DFT results

Formula; Space group; Case; Functional; Remark; Result
Al7 In1 N8; #8; Ni dopant on an Al site (Ni_Al), ordered alloy, 2a site coordinated by 4 N at an average distance of 1.91 Å, Δμ_Ni = -0.6 eV and Δμ_Al = -3.06 eV relative to the elemental phases; r²SCAN with HSE06 band edges; "the defect may not keep this charge in a larger cell; an unsure finite-size correction; not checked against measurements"; formation energy in the +3 charge state with the Fermi level at the valence band maximum 2.27 eV
ion-pair production in the gas phase (e + SnClBr3 → SnClBr2⁺ + Br⁻ + e); -; -; B2GP-PLYP-D3(BJ)//ωB97X-D3(BJ); not checked against measurements; E_th (thermochemical, 0 K) 8.08 eV
low-density amorphous InGaZnO4 (5.53 g/cm³); -; "O atom (bonded to 3 In and 1 Zn; 3.85 Å from the defect) at an O vacancy (charge 0; the missing O was bonded to 4 In; nearest metals In at 2.0 Å, In at 2.1 Å, In at 2.5 Å, In at 2.5 Å and Ga at 3.5 Å)"; r²SCAN; "such values missed their lab check; a learned potential made the glass"; "nuclear quadrupole coupling constant C_Q of ¹⁷O 0.82 MHz; electric-field-gradient (EFG) asymmetry η 0.43"
β-Si3N4(10-10) with 4.5 × 10¹⁴ NH2/cm² and 4.5 × 10¹⁴ NH/cm²; -; etch step (*N)3Si(NH2) + HF(g) + HF(g) → (*N)2SiF(NH2) + *NH + HF(g) (HF breaking the Si-N back bond, with a second HF as the proton's relay), A_cell = 1.32 nm²; RPBE//r²SCAN+rVV10; "not checked against measurements; a lower adsorbed state, with the proton already passed, may exist; a proton is already shared or passed in the adsorbed state"; ΔE_ads of the co-adsorbed reactant pair (negative if favorable) -1.26 eV
the gas-phase silylation Ta(CH3)3Cl2 + SiH4 → Ta(SiH3)(CH3)2Cl2 + CH4; -; -; PW6B95-D3(BJ)//ωB97X-D3(BJ); not checked against measurements; ΔH‡(298 K) relative to separated reactants on the singlet surface 110.9 kJ mol⁻¹
m-ZrO2 (210) twin boundary; -; -; PBEsol; "not checked against measurements; the cut leaves faces that lie above the crystal's plain ones"; interfacial work of separation 1.91 J/m^2
first transition state in SiCN etching by aqueous HF with H3O⁺, modeled as Si-N bond breaking in the Si(CH3)2(NH2)-NHSiH3 cluster; -; "3 further explicit waters, etchant at 1 mol/L, its parts already together, associative path; at this point: Si-F forms and H transfer"; B3LYP-D4/C-PCM; -; "Si–N distance to the leaving group 1.746 Å; magnitude of the imaginary frequency ν‡ 161 cm^-1; d(Si–F) of the forming bond 2.337 Å; angle between the forming bond and the leaving-group bond 79 deg"
cleavage of the Si-N bond in SiF3-NHSiH3 (Si3N4 cluster model) by aqueous HF in the presence of H3PO4; -; 1 M pre-complexed etchant, +3 explicit H2O, associative route; r²SCAN-D4/SMD//B3LYP-D4; this method missed its lab check; "ΔG(separated reactants → reactant complex) at 25 °C 22.7 kJ mol⁻¹; Gibbs free energy of the first transition state (Si-F bond formation and H transfer) relative to the separated reactants at 25 °C 22.7 kJ mol⁻¹; free-energy difference at 25 °C (first intermediate, an adduct, minus separated reactants) -3.0 kJ mol⁻¹; Gibbs free energy change from the isolated reactants to the second transition state (hydrogen transfer) at 25 °C -5.8 kJ mol⁻¹; second-intermediate free energy referenced to the free reactants (adduct, 25 °C) -22.4 kJ mol⁻¹; Gibbs energy of the third activated complex (Si-O bond forming) minus the summed Gibbs energies of the individual reactants at 25 °C -16.0 kJ mol⁻¹"
Al3 Pt2; #164; antisite Pt on the Al sublattice (Pt_Al), Wyckoff multiplicity 1, site symmetry -3m.; r²SCAN + dilute-defect thermodynamics; not checked against measurements; "effective formation energy at 300 °C in the stoichiometric crystal 2.92 eV; E_f^eff (300 °C, 0.2 at.% excess Al) 4.77 eV; E_f^eff (300 °C, 0.2 at.% excess Pt) 0.45 eV"
boron nitride; #216; N-site Ge at the (111) ISF, charge state -1; PBEsol on r²SCAN geometries; not checked against measurements; dopant segregation energy at the site closest to the fault plane, taken from the side of the polar fault with the lower dopant energy, negative values meaning segregation is favored -0.255 eV
bare amorphous HfO2; -; "reaction [C2H6N]* + HfCl4 → Cl* + [C2H6N]HfCl3* at a full inhibitor layer of (dimethylamino)trimethylsilane (bound by SiMe3(NMe2) → SiC3H9* + C2H6N*; 0.8 per nm²), 1.19 nm² cell, gas at 10 Pa"; transition-state theory on ωB97M-V//r²SCAN+rVV10; "not checked against measurements; a higher saddle may lie on the way; an upper limit; in the adsorbed product the ligand only bridges to the surface; one patch of a glass that a learned potential made; other bonds change too; with estimated vibrations"; "log10 of the net rate per site in s⁻¹ at 150 °C, for this reaction in the absence of competing ones 4.2; log10 of the net rate per site in s⁻¹ at 250 °C, for this reaction in the absence of competing ones 4.1; log10 of the net rate per site in s⁻¹ at 350 °C, for this reaction in the absence of competing ones 4.1"
a free-standing (011) film of 8 cation layers cut from monoclinic (P21/c) Hf0.5Zr0.5O2; -; Hf and Zr in alternate planes, with 2 × (O replaced by 2 F) on each face per 38 Å² cell; r²SCAN+rVV10; not checked against measurements; "mean interplanar spacing of cation planes 1 and 2 over both film surfaces, indexed from each surface inwards 1.583 Å; mean interplanar spacing of cation planes 2 and 3 over both film surfaces, indexed from each surface inwards 2.119 Å; mean interplanar spacing of cation planes 3 and 4 over both film surfaces, indexed from each surface inwards 1.571 Å; mean interplanar spacing of cation planes 4 and 5 over both film surfaces, indexed from each surface inwards 2.134 Å"